DFT results

formula, case, functional, quadrupole coupling eQVzz/h of ²⁷Al [MHz], net spin on the atom (in its Voronoi cell) [electrons]
2H-AlN, "vacancy–zirconium defect pair (V_N–Zr_Al), charge +1, spin 1/2, about Cs symmetry, nucleus: Al with 4 N at 1.89 to 1.90 Å, 3.19 Å from the atom with the most spin", r2SCAN on HSE06 geometries, 1.19, 0.033
α-Al₂O₃, "yttrium–yttrium defect pair (Y_Al–Y_Al), charge +2, spin 1, about C1 symmetry, nucleus: Al with 6 O at 1.83 to 1.98 Å, 1.87 Å from the atom with the most spin", PBEsol on HSE06 geometries, -2.34, -0.004